First-principles data

## ZrTiSe4 [P2/m, no. 10]
HLE17 results
density of states within about 0.4 eV of the Fermi level: 0.217 states/eV per atom

## BaPt4In6 [I-42m, no. 121], (001) facet, 14.9 Å thick film
r2SCAN+SOC results
calculated band gap: 0.00 eV

## LiF2H [P63/mmc, no. 194], neutral F-site vacancy (V_{F}), 32 atoms per supercell
ωB97X results
calculated widest gap near the Fermi level: 8.111 eV
calculated gap between filled and empty levels: 8.111 eV
net spin moment of the cell: 1 μB
largest spin moment on one atom: 0.336 μB

## Co3Cu [P-6m2, no. 187], Co-site Al (Al_{Co}) (site 2 of 4), doped with 4.17% aluminum
r2SCAN meta-GGA results
density of states within about 0.4 eV of the Fermi level: 0.744 states/eV per atom
spin polarisation near the Fermi level: -61.60 %
net spin moment of the cell: 39.47 μB
largest spin moment on one atom: 1.972 μB